Computed values

compound	space group	method	result
BaCaMg	#74	PET-MAD-S 1.6 (machine-learned potential)	formation energy -0.04 eV/atom
NbIrSn	#216	v2-sregTM	mean electron effective mass 0.25 m_e